Computed values

Calculations on an O atom (bonded to 2 In and 1 Ga; 3.14 Å from the defect) at an O vacancy holding two H (charge 0; as two H on metals; the missing O was bonded to 2 In and 1 Zn; nearest metals In at 2.0 Å, In at 2.4 Å, Zn at 3.2 Å, Ga at 3.3 Å and Ga at 3.6 Å) in InGaZnO4 with an amorphous structure with LAK on r2SCAN geometries (remark: such values missed their lab check; a learned potential made the glass) yield a quadrupole coupling C_Q of ¹⁷O of 4.03 MHz.